Simulation summary

At the r2SCAN+rVV10 level, a neutral P vacancy in GaAl3P2As2 in Cmm2 (32-atom cell, from the pure elements) shows a defect formation energy of 4.47 eV.
According to rev-vdW-DF2, a neutral missing sulfur atom (v_S) (site 5 of 10) in MoNb₄S₁₀ in R3m (45-atom supercell, referenced to the pure elements) (remark: doubtful: it includes the strain energy of another functional's geometry) has a defect formation energy of 2.81 eV.
At the MACE-MPA-0 (machine-learned potential) level, neutral antisite barium on the calcium sublattice (Ba_Ca) in CaSrBa₂ in F4̄3m (32-atom supercell, referenced to the pure elements) shows a defect formation energy of 0.01 eV.
At the r2SCAN+rVV10 level, a neutral missing antimony atom (v_Sb) (site 3 of 7) in Ga₄In₄PSb₇ in Pm (32-atom supercell, referenced to the pure elements) (remark: doubtful: it includes the strain energy of another functional's geometry) shows a defect formation energy of 2.46 eV.
According to r2SCAN, a neutral Rh-on-Ni antisite in RhPtNi2Ge2 in P4mm (24-atom cell, from the pure elements) has a defect formation energy of 0.30 eV.
According to r2SCAN, a neutral missing rhodium atom (v_Rh) (site 2 of 2) in Rh₆MnNb in P4/mmm (32-atom supercell, referenced to the pure elements) has a defect formation energy of 2.35 eV.
At the SOGGA level, the neutral oxygen interstitial (Oᵢ) in Ti₃Zr₂C₅ in R3̄m (40-atom supercell, referenced to the pure elements) (remark: doubtful: it includes the strain energy of another functional's geometry) shows a defect formation energy of 0.51 eV.
At the PET-OMAD-S (machine-learned potential) level, a neutral missing magnesium atom (v_Mg) in SnPd₄YMg₂ in R3̄m (32-atom supercell, referenced to the pure elements) shows a defect formation energy of 1.77 eV.
According to r2SCAN+SOC, a neutral missing aluminum atom (v_Al) in Al₃RhHf₂ in R3̄m (24-atom supercell, referenced to the pure elements) has a defect formation energy of 2.87 eV.
At the PET-OMAD-S (machine-learned potential) level, a neutral missing niobium atom (v_Nb) in a sheet of Nb₂PtS₆ (27-atom supercell, referenced to the pure elements) shows a defect formation energy of 6.36 eV.
At the r2SCAN+SOC level, a neutral missing gallium atom (v_Ga) (12-fold site) in Ga₁₁PdCa in P1̄ (26-atom supercell, referenced to the pure elements) (remark: doubtful: it includes the strain energy of another functional's geometry) shows a defect formation energy of -0.19 eV.
At the r2SCAN level, a neutral missing sulfur atom (v_S) (6-fold site) in TiK₂S₃ in C2/c (24-atom supercell, referenced to the pure elements) shows a defect formation energy of 2.91 eV.
At the HSE06 level, a neutral missing platinum atom (v_Pt) in Cu₃Pd₄Pt in Pmma (32-atom supercell, referenced to the pure elements) (remark: doubtful: it includes the strain energy of another functional's geometry) shows a defect formation energy of 1.45 eV.
At the PET-OMat-S (machine-learned potential) level, a neutral missing sulfur atom (v_S) (next to 2 Co and 2 Cu) in Cu₃Co₃S₈ in R3̄m (28-atom supercell, referenced to the pure elements) shows a defect formation energy of 1.19 eV.
According to LDA, a neutral missing arsenic atom (v_As) (site 1 of 3) in Ga₇As₅Sb₂ in Imm2 (28-atom supercell, referenced to the pure elements) (remark: doubtful: it includes the strain energy of another functional's geometry) has a defect formation energy of 3.11 eV.
According to HSE06, a neutral missing oxygen atom (v_O) in ZnLa₃O in Imma (30-atom supercell, referenced to the pure elements) (remark: doubtful: it includes the strain energy of another functional's geometry) has a defect formation energy of 6.61 eV.
At the HSE06 level, a neutral missing cadmium atom (v_Cd) in HgCdMgTe₃ in P4̄m2 (24-atom supercell, referenced to the pure elements) (remark: doubtful: it includes the strain energy of another functional's geometry) shows a defect formation energy of 3.48 eV.
At the rVV10 level, neutral antisite silicon on the tin sublattice (Si_Sn) in SnSi₃ in Pmmn (supercell size: 32 atoms, chemical potential limit: Sn-rich) (remark: doubtful: it includes the strain energy of another functional's geometry) shows a defect formation energy of -0.57 eV.
According to PBEsol, a neutral native yttrium interstitial (Yᵢ) in Y₂FrF₇ in Cmmm (30-atom supercell, referenced to the pure elements) has a defect formation energy of 4.09 eV.
According to r2SCAN, a neutral missing indium atom (v_In) (site 7 of 7) in GaIn₇As₅Sb₃ in Pm (32-atom supercell, referenced to the pure elements) has a defect formation energy of 2.92 eV.
According to HSE06, a neutral Sc-on-Ti antisite in ScCoTiSi2 in C2/m (30-atom cell, from the pure elements) (remark: doubtful: it includes the strain energy of another functional's geometry) has a defect formation energy of -0.15 eV.
According to HSE06, neutral antisite magnesium on the silicon sublattice (Mg_Si) in CuY₃Mg₃Si₂ in P6̄2m (27-atom supercell, referenced to the pure elements) (remark: doubtful: it includes the strain energy of another functional's geometry) has a defect formation energy of 2.70 eV.
According to r2SCAN+D3(BJ), a neutral missing selenium atom (v_Se) in PtSSe in P3̄m1 (24-atom supercell, referenced to the pure elements) has a defect formation energy of 2.09 eV.
At the MACE-MPA-0 (machine-learned potential) level, a neutral missing nitrogen atom (v_N) (4-fold site) in Zr₅N₅O₂ in C2/m (36-atom supercell, referenced to the pure elements) shows a defect formation energy of 3.26 eV.